Computed values

| compound | space group | system | functional | remark | result |
|---|---|---|---|---|---|
| a-HfO2 with an OH site density of 6.7 sites/nm² | - | inhibitor layer of benzenethiol (bound by PhSH + OH* → C6H5S* + H2O), in-plane cell area 1.19 nm², areal density of 0.8 molecules/nm² | r2SCAN+rVV10 | one patch of a glass that a learned potential made | covered area fraction (van der Waals spheres) 0.32; largest opening diameter 7.3 Å; mean height of the topmost atoms of the molecules above the surface 2.8 Å |
| niobium at the Σ5 (210)[001] symmetric tilt grain boundary in bcc molybdenum | - | solute concentration at the boundary of 1 atom/0.89 nm² | RPBE | only its sign in r2SCAN was checked against measurements | effect of solute on work of separation, per solute atom, Rice-Wang (positive = cohesion-enhancing, negative = embrittling), ground-state solute site on either fracture surface 0.01 eV |
| InGaZnO4 | P2/m | Sn on In's site next to a vacancy of In, Ga and Zn ordered in rows, charge -1, spin 1/2, on the In site with 6 O at a mean 2.19 Å and the In site with 6 O at a mean 2.19 Å, about C1 symmetry, nucleus: In with 6 O at 2.09 to 2.26 Å, 2.23 Å from the atom with the most spin | DFT-HSE06 | - | CQ(¹¹⁵In) 159 MHz; η 0.49; atomic spin population (Voronoi partitioning) -0.005 electrons; integrated s spin density inside the atomic PAW sphere -0.003 electrons; spin-up minus spin-down p occupation in the atom's PAW sphere -0.005 electrons |
| (2×1)-reconstructed Si(100) surface with each dimer atom capped by a single Cl | - | etch step (*Si)2(*SiCl)SiCl + CF2(g) → (*Si)(*SiCl)SiCl-CF2-*Si (CF2 inserting into the Si-Si back bond), lateral cell size: 1.18 nm² | r2SCAN+rVV10 | its k-points omit Γ, so the gap may be too wide | highest occupied level of the slab relative to the vacuum level before reaction -6.21 eV; energy of the lowest unoccupied state of the initial slab, referenced to vacuum -4.71 eV |
| alpha-Al2O3 | R-3c | interstitial Ta | DD-RSH-CAM | a lower state may be missing; the guest may have taken a host atom's site; a further charge may be stable; this method missed its lab check | maximum stable charge state, q_max 5 e |
| α-quartz silica | - | point defect Cr_{Si}, net magnetization 1 μB (q = +1), 2 μB (q = 0) | HISS | such values missed their lab check | vertical emission energy for radiative electron capture at charge state +1 5.96 eV; E_opt (vertical), electron photoionization to the conduction band from charge 0 8.43 eV; vertical PL energy, valence band hole captured by the defect at q = 0 0.55 eV; vertical photoionisation energy for hole release from charge state +1 3.02 eV |
| the reaction cyclo[C(C(CH2)2)CH(O)CHC(C)CHCH]* + O* → cyclo[C(C(CH)(CH2))CH(O)CHC(C)CHCH]* + OH* on Ru(0001) | - | - | r2SCAN+rVV10//rev-vdW-DF2 | the same calculation in rev-vdW-DF2 missed its lab check | energy barrier measured from the isolated adsorbed reactants 2.09 eV |
| a-TiO2 with an OH site density of 4.1 sites/nm² | - | reaction O-H* + MoO2Cl2 → O-MoO2Cl* + HCl at a full inhibitor layer of aniline (bound by aniline + OH* → C6H6N* + H2O; 2.7 per nm²), 1.46 nm² periodic slab model | rev-vdW-DF2//r2SCAN+rVV10 | not checked against measurements; one patch of a glass that a learned potential made | ETS relative to the separated reactants -0.75 eV; activation barrier relative to the adsorbed state 0.44 eV; transition-state destabilization by the inhibitor (positive if raised), inhibited minus uninhibited surface at their respective best sites -0.13 eV; E(adsorbed products) − E(separated reactants) -0.85 eV; energy of the separated products relative to the separated reactants -0.37 eV |
| the reaction Ta(N(CH3)2)5(NH2)* → Ta(N(CH3)2)5* + NH2* on N-terminated ε-TaN(10-11) | - | - | harmonic transition-state theory on optB88-vdW//rev-vdW-DF2 | the same calculation in rev-vdW-DF2 missed its lab check on barriers | log10 k_fwd (s⁻¹) at 200 °C 4.7; log10 k_fwd (s⁻¹) at 300 °C 6.0; log10 k_fwd (s⁻¹) at 400 °C 7.0; log₁₀(k_−1/s⁻¹), reverse step, per site with θ = 1 for each reacting adsorbate, T = 300 °C -6.3 |
| amorphous In-Ga-Zn oxide (In:Ga:Zn = 1:2:1) | - | 14 O atoms (those within 4 Å of the defect) at an O vacancy (charge +2; the missing O was bonded to 1 In, 1 Ga and 1 Zn; nearest metals Zn at 2.1 Å, Ga at 2.7 Å, In at 2.9 Å, Zn at 3.4 Å and Ga at 3.5 Å) | DFT-r2SCAN | not checked against measurements; a learned potential made the glass; includes a lasting rearrangement of the glass; without the cell's charged background, about 0.2 eV higher per unit of positive charge | average initial-state O 1s core-level binding energy shift relative to the same atoms in the defect-free structure 0.07 eV |
| O vacancy with added NH near the interface of amorphous SiO2 on amorphous InGaZnO4 | - | 1.3 Å from interface 1 on the amorphous InGaZnO4 side | DFT-r2SCAN | one site in one model; a lower structure may be missing; the passivant doesn't stay bonded at the defect; includes a wider rearrangement of the stack; not checked against measurements | energy released on binding a free NH radical (positive if bound), charge +2 throughout 1.74 eV; binding energy EB relative to the NH radical in vacuum (electron chemical potential at the VBM of amorphous InGaZnO4, positive means bound) 2.01 eV |